First-principles data

## Ag-doped (10-13)[1-210] symmetric tilt GB in hcp Ru, Γ = 1/0.67 atoms/nm²
PBEsol results
remark: only its sign in r2SCAN was checked against measurements
solute-induced change in the work of separation per solute atom in the Rice-Wang model, lowest-energy site on either fracture surface (negative = embrittling): -1.63 eV

## C-type Y$_{2}$O$_{3}$, $\mathrm{Ca_{Y}}$–$\mathrm{N_{O}}$, charge -1, spin 1/2, on the Y site with 6 O at a mean 2.28 Å, about C1 symmetry, nucleus: N with 3 Y at 2.27 to 2.34 Å and 1 Ca at 2.51 Å, part of the defect and with the most spin
DD-PBE0 on HSE06 geometries results
isotropic part of the nitrogen-14 hyperfine tensor: 12.3 MHz
¹⁴N anisotropic hyperfine constant b (A∥ = a + 2b): 36.3 MHz
quadrupolar coupling constant C$_{Q}$ for nitrogen-14: 6.57 MHz
spin density integrated over the atom's Voronoi cell: 0.882 electrons

## H-modified Mo(110) (7.2 H nm⁻² added to the bare surface), recoil ejection of Mo from the surface, kick along the outward normal to Mo, 10 Mo-Mo and 2 Mo-H bonds to the surface, 1.11 Å below the highest atom, 0.84 nm² cell at 0 K, one trajectory at 8.211 eV recoil
r2SCAN molecular dynamics results
outward normal displacement of Mo at t = 139.39 fs: 3.53 Å
outward normal displacement of Mo at t = 178.99 fs: 4.00 Å

## bare AlN(10-10), ordered monolayer of the sulfonic acid C4H10O3S (R-SO3H → RSO3* + H*, R = butyl, H* on a surface anion), 3.24 molecules per nm², 1 per cell
optB88-vdW on rev-vdW-DF2 geometries results
remark: this kind of calculation missed its lab check; such changes were mostly too negative
work function shift relative to the uncoated surface, from the vacuum potential step in the absence of band bending: -0.71 eV

## baddeleyite-type HfO$_{2}$, $\mathrm{C_{O}}$–$\mathrm{Nb_{Hf}}$, charge +2, spin 1/2, on the O site with 3 Hf at a mean 2.08 Å, about C1 symmetry, nucleus: Hf with 7 O at 2.04 to 2.29 Å, 3.06 Å from the atom with the most spin
r2SCAN on HSE06 geometries results
remark: hardly checked against measurements for such a metal; the isotropic part lacks core polarization
¹⁷⁷Hf isotropic hyperfine parameter a$_{iso}$: 16.0 MHz
¹⁷⁷Hf anisotropic hyperfine parameter b (A∥ = a + 2b): 1.03 MHz

## monoclinic ZrO2 in P21/c, Li on Zr's site, charge -2, spin 1/2, about C1 symmetry, nucleus: Zr with 7 O at 2.05 to 2.27 Å, 4.77 Å from the atom with the most spin
r2SCAN on HSE06 geometries results
remark: this charge is never the stable one
⁹¹Zr quadrupole coupling constant C$_{Q}$: -25.4 MHz
spin density integrated over the atom's Voronoi cell: 0.001 electrons

## MFM capacitor at V = 0 (film: Pca21 HfO$_{2}$ (001), both electrodes: W (110)), 8 cation planes thick, bcc W strained to fit the film, abrupt single-domain model, polarization counted from cubic fluorite, with 1/2 O removed and 1/2 N added for each outermost cation at its top interface, polarized away from the top interface
r2SCAN+rVV10 results
remark: not checked against measurements; includes any change in the interface's reconstruction
energy change from the stoichiometric interface (relative to O2 and N2 at 0 K, uncorrected): 1.99 eV per O replaced

## elementary step *EtCp + *O → *cyclo[C(CHCH$_{3}$)CHCHCHCH] + *OH over Rh(100)
harmonic transition-state theory on rev-vdW-DF2 results
remark: this method missed its lab check on barriers; a lower path, on which other bonds change too, may exist
log10 k$_{fwd}$ (s⁻¹ per site, unit coverages) at 200 °C: 4.2
log10 k$_{fwd}$ (s⁻¹ per site, unit coverages) at 300 °C: 5.6
log10 k$_{fwd}$ (s⁻¹ per site, unit coverages) at 400 °C: 6.5
log10 of the site-normalized backward rate constant in s⁻¹ at unit coverages, 300 °C: 2.2

## TiN(111)–orthorhombic Hf$_{0.5}$Zr$_{0.5}$O$_{2}$–TiN(111) sandwich structure with its oxygen content raised by 5.6 atoms/nm², interstitial F (2.4 Å into the orthorhombic Hf0.5Zr0.5O2 from the electrode's outer plane that the polarization points towards; nearest its centre are F at 0.0 Å, Hf at 2.1 Å and Hf at 2.1 Å) in a stack
PBEsol on r2SCAN geometries results
remark: atoms' shifts narrowly missed their lab check; one small model of the interface; the oxide has a head-to-head domain wall
defect-induced ΔE$_{B}$(Hf 4f) (initial state, one atom 2.1 Å from the defect center, lower of 2 distinct values there): -0.20 eV
defect-induced Hf 4f BE shift without final-state effects (one atom 2.1 Å from the defect center, higher signed value of the 2 site types there): -0.02 eV
initial-state O 1s XPS shift produced by the defect at a single atomic site 2.2 Å from its center: -0.64 eV
initial-state O 1s XPS shift produced by the defect at a single atomic site 2.3 Å from its center: -0.53 eV
defect-induced ΔE$_{B}$(O 1s) (initial state, one atom 2.4 Å from the defect center, lower of 2 distinct values there): -0.20 eV
defect-induced ΔE$_{B}$(O 1s) (initial state, averaged over 2 atoms 2.4 Å from the defect center, higher of 2 distinct values there): -0.07 eV

## polar orthorhombic (Pca21) Hf0.5Zr0.5O2 with Zn on 3.12% of the cation sites and compensating vacancies on 1.56% of the O sites, (111) film at +2% biaxial strain, one quasi-random Zr16Hf15ZnO63 cell, single domain, axis 1 the long one and 3 along the polarization as counted from fluorite
r2SCAN+rVV10 results
remark: not checked against measurements
piezoelectric tensor element e33: -1.25 C m⁻²
piezoelectric tensor element e31: -2.28 C m⁻²
piezoelectric tensor element e32: -1.82 C m⁻²
piezoelectric tensor element e15: -0.31 C m⁻²
piezoelectric tensor element e24: 0.70 C m⁻²

## amorphous phase of In-Ga-Zn-O with 1:1:2 cation stoichiometry, O atom (bonded to 2 In, 1 Ga and 1 Zn; to 2 In and 1 Ga without the defect; 3.66 Å from the defect) at an O vacancy holding one H (charge -1; as H on metal; the missing O was bonded to 1 In and 3 Zn; nearest metals Zn at 1.7 Å, In at 1.8 Å, Zn at 2.2 Å, Zn at 2.5 Å and Zn at 3.5 Å)
r2SCAN results
remark: not checked against measurements; a learned potential made the glass; it may ionize in a larger cell; metals trap two of the electrons, and in HSE06 such forms are almost never as stable as charge +1; without the cell's charged background, about 0.2 eV higher per unit of positive charge; with the core hole its sign may differ
initial-state O 1s core-level shift (CLS) from the mean O binding energy in the defect-free film: -0.24 eV
O 1s binding energy shift without final-state effects, relative to the same atom in the absence of the defect: -0.16 eV

## amorphous InGaZnO$_{4}$ with 6.9 OH groups/nm², C atom (in C2H7NSi; bonded to 3 H and N; one of 2 alike) of the adsorbed product of the step O-H* + O-SiH(NMe2)2* → (O)2SiH(NMe2)* + HNMe2 (earlier: SiH(NMe2)3 binds at O-H and loses NMe2 as HNMe2), at a coverage of 0.86/nm²
r2SCAN ΔSCF on r2SCAN+rVV10 geometries results
remark: not checked against measurements; one small patch, and a learned potential made the glass; the surface is metastable, as it has a lower form; the product may have lower forms
C 1s core-level shift relative to C bonded to 3 H and N in gas-phase SiH(NMe2)3: -0.67 eV
initial-state shift ΔE$_{init}$(C 1s) relative to C bonded to 3 H and N in a free SiH(NMe2)3 molecule: 0.22 eV
ΔE$_{FS}$(C 1s) relative to C bonded to 3 H and N in gaseous SiH(NMe2)3: -0.89 eV

## amorphous ternary oxide containing indium and gallium in a mole ratio of 3 to 1, O atom (bonded to 2 In and 1 Ga; 3.05 Å from the defect) at interstitial H (charge -1; as H on metal; nearest metals In at 1.7 Å, In at 2.0 Å, In at 3.0 Å, In at 3.3 Å and In at 3.4 Å)
HSE06 on r2SCAN geometries results
remark: such values missed their lab check; a learned potential made the glass; usually not the lowest form at this charge
oxygen-17 quadrupolar coupling C_Q: 5.05 MHz

## outward diffusion of N at the Mo/Si-terminated tetragonal MoSi$_{2}$(110) surface, N overlayer of areal density 5.6 nm⁻² (3 atoms per cell), most weakly held atom rising from its optimal site 2.15 to 4.3 Å beneath the surface to its optimal site no more than 2.15 Å beneath it, remainder left adsorbed
r2SCAN+rVV10 on rescaled rev-vdW-DF2 geometries results
remark: not checked against measurements
overall activation barrier E$_{a}$ (not ZPE-corrected): 0.55 eV

## ZrSiO$_{4}$ in I4$_{1}$/amd, $\mathrm{La_{Zr}}$–$\mathrm{Y_{Zr}}$, lowest formation energy configuration for each q
HSEsol results
remark: not checked against measurements
(+/0) charge transition level above the VBM: 0.22 eV
pressure dependence of the (+1/0) level above E$_{V}$, d(E$_{T}$ − E$_{V}$)/dP: -3 meV/GPa
d[E$_{C}$ − ε(+1/0)]/dP: 29 meV/GPa

## amorphous ternary oxide containing indium and zinc in a mole ratio of 1 to 2, O atom (bonded to 2 In and 2 Zn; to 1 In and 2 Zn without the defect; 2.60 Å from the defect) at an O vacancy holding two H (charge 0; as two H on metals; the missing O was bonded to 2 In and 2 Zn; nearest metals In at 2.1 Å, Zn at 2.2 Å, Zn at 2.4 Å, In at 2.8 Å and Zn at 3.0 Å)
r2SCAN results
remark: such values missed their lab check; a learned potential made the glass; includes a lasting rearrangement of the glass
oxygen-17 quadrupolar coupling C_Q: 2.63 MHz
asymmetry parameter of the nuclear quadrupole interaction: 0.84